First-principles data

crystal, space group, theory, density of states effective mass of holes calculated with the HSE06 hybrid functional [m0]
LiNbO3-type ZnSnO₃, -, "HSE06 with spin-orbit coupling where it matters, at 300 K", 8.21
tetragonal Ga₂GeS, I4̄2d, "HSE06 with spin-orbit coupling where it matters, at 300 K", 1.52
MgTe, F-43m, "HSE06 with spin-orbit coupling where it matters, at 300 K", 1.48
kesterite Ag₂ZnGeS₄, I4̄, "HSE06 with spin-orbit coupling where it matters, at 300 K", 1.30